Crystal  Symmetry  Method  Calculated VBM–CBM gap [eV]
CoCu₃  R-3m  PBEsol+DMFT  0.00